First-principles data

When TaMo3 (space group P4/mmm, tetragonal) is calculated with HSE, the N(E) within ~0.4 eV of E_F is 0.408 states/eV per atom. We ran HSE on Sc6Te5 (space group C2/m) and found that its N(E) within ~0.4 eV of E_F is 0.689 states/eV per atom. We ran DFT-LDA on Pb substituting for In (6-fold site) in Pd2In3 (space group P-3m1) (1 in 18) and found that its N(E) within ~0.4 eV of E_F is 0.304 states/eV per atom. When a neutral germanium vacancy defect in Nb5Ge (space group Cmmm, orthorhombic) (24 atoms per supercell) is calculated with r²SCAN+SOC, the N(E) within ~0.4 eV of E_F is 0.844 states/eV per atom. When a platinum-for-ruthenium substitution in MgRu2B2 (space group P4/mbm, tetragonal) (substitution level 1/12) is calculated with DFT-LDA, the N(E) within ~0.4 eV of E_F is 0.376 states/eV per atom. When Ge substituting for In in Pt8In2P (space group Cmmm) (1 in 6) is calculated with r²SCAN, the N(E) within ~0.4 eV of E_F is 0.385 states/eV per atom. We ran rMS-RPBEl on Nb2B3 (space group Cmcm) and found that its N(E) within ~0.4 eV of E_F is 0.283 states/eV per atom. We ran WC on AgAl7 (space group Fm-3m, cubic) and found that its N(E) within ~0.4 eV of E_F is 0.358 states/eV per atom. We ran HSEsol on a nickel-for-iridium substitution in Ir3Sn7 (space group Im-3m, cubic) (substitution level 1/12) and found that its N(E) within ~0.4 eV of E_F is 0.198 states/eV per atom. We ran GGA-PBEsol on a neutral tin vacancy defect (next to 4 Ge) in SnGe4Si (space group P1, triclinic) (24 atoms per supercell) and found that its N(E) within ~0.4 eV of E_F is 0.210 states/eV per atom. When Mg4NbPd5 (space group P4/mmm, tetragonal) is calculated with rMS-RPBEl, the N(E) within ~0.4 eV of E_F is 0.396 states/eV per atom. We ran HSE on RuIrO4 (space group I4_1md, tetragonal) and found that its N(E) within ~0.4 eV of E_F is 0.318 states/eV per atom, its G_Hill is 118.5 GPa, its Young's modulus (Voigt–Reuss–Hill average) is 315.4 GPa, its highest Γ-point phonon frequency of the simulation cell is 769.1 cm^-1, its Poisson's ratio (Hill) is 0.331 and its longitudinal sound speed in the polycrystalline material is 6.993 km/s. When a neutral Hf vacancy in YHfGe (space group P4/nmm) (24-atom cell) is calculated with HSE12s, the N(E) within ~0.4 eV of E_F is 0.646 states/eV per atom. When a sulfur-for-nitrogen substitution (site 3 of 4) in Hf2CN (space group Pmm2, orthorhombic) (substitution level 1/8) is calculated with GGA-PBEsol, the N(E) within ~0.4 eV of E_F is 0.213 states/eV per atom. We ran r²SCAN on a hafnium-for-molybdenum substitution in Ta7Mo (space group P4/mmm, tetragonal) (substitution level 1/4) and found that its N(E) within ~0.4 eV of E_F is 1.169 states/eV per atom. When TiCu4Al (space group Cmmm, orthorhombic) is calculated with LAK, the N(E) within ~0.4 eV of E_F is 0.289 states/eV per atom. When Zr5TiN6 (space group P-6) is calculated with MS0, the N(E) within ~0.4 eV of E_F is 0.521 states/eV per atom and the E_mix (ref. TiN and ZrN, both P-62m) is 24.70 meV per atom. When TiW2MoAl12 (space group Pmm2, orthorhombic) is calculated with r²SCAN+SOC, the N(E) within ~0.4 eV of E_F is 0.371 states/eV per atom. We ran optB86b-vdW on an iron-for-nickel substitution in NbNi2Al5 (space group C2/m, monoclinic) (substitution level 1/8) and found that its N(E) within ~0.4 eV of E_F is 0.315 states/eV per atom. We ran OFR2 on Pt9Sn2Bi (space group P4/mmm, tetragonal) and found that its N(E) within ~0.4 eV of E_F is 0.504 states/eV per atom. We ran r²SCAN on a neutral Zr-on-Ga antisite in Zr5Ga2Sb (space group Fmmm) (32-atom cell) and found that its N(E) within ~0.4 eV of E_F is 0.893 states/eV per atom. We ran HSE06+D3(BJ) on a neutral W vacancy (next to 1 S and 5 Se) in Ta2W2S3Se5 (space group Pm) (24-atom cell) and found that its N(E) within ~0.4 eV of E_F is 0.331 states/eV per atom. When C54 TiSi2 is calculated with r²SCAN+rVV10, the N(E) within ~0.4 eV of E_F is 0.346 states/eV per atom. We ran optB88-vdW on a strontium-for-calcium substitution in Ca2CuO3 (space group Immm, orthorhombic) (substitution level 1/10) and found that its N(E) within ~0.4 eV of E_F is 0.129 states/eV per atom. We ran r²SCAN on a copper-for-silicon substitution in Ir2Si (space group Pnma, orthorhombic) (dopant: Cu, 25%) and found that its N(E) within ~0.4 eV of E_F is 0.567 states/eV per atom. When RhCu2In (space group I-4m2) is calculated with GGA-PBEsol, the N(E) within ~0.4 eV of E_F is 0.387 states/eV per atom. When Pd7Au3Zn2 (space group Fmmm, orthorhombic) is calculated with r²SCAN+SOC, the N(E) within ~0.4 eV of E_F is 0.657 states/eV per atom. When Fe5IrCo8 (space group Amm2, orthorhombic) is calculated with r²SCAN, the N(E) within ~0.4 eV of E_F is 0.722 states/eV per atom, the spin polarization near E_F is -59.11 %, the largest single-site spin moment (m_max) is 3.052 μB and the E_mix (ref. Ir3Co4 and Fe3Co4, both I4/mmm) is -31.59 meV per atom. When an aluminum-for-ruthenium substitution in L12 NbRu3 (space group Pm-3m, cubic) (substitution level 1/24) is calculated with r²SCAN+D3(BJ), the N(E) within ~0.4 eV of E_F is 0.985 states/eV per atom. We ran MS-PBEl on Ti4MoRu3 (space group P4/mmm) and found that its N(E) within ~0.4 eV of E_F is 0.546 states/eV per atom. When La3ScO (space group R-3m, rhombohedral) is calculated with GGA-PBEsol, the N(E) within ~0.4 eV of E_F is 0.991 states/eV per atom. When CoMgIn3 (space group Pm-3m) is calculated with mBEEF, the N(E) within ~0.4 eV of E_F is 0.458 states/eV per atom.